Computed values

We ran SevenNet-0 (machine-learned potential) on Sc₆Ir₃RhCu₂ [Cm, #8] and found that its isotropic aggregate VS is 1.628 km/s and its Debye temperature (elastic) is 213.2 K.

We ran PET-MAD-S 1.6 (machine-learned potential) on AgHg₂InSe₃S [Cm, #8] and found that its isotropic aggregate VS is 1.361 km/s and its Debye temperature (elastic) is 150.8 K.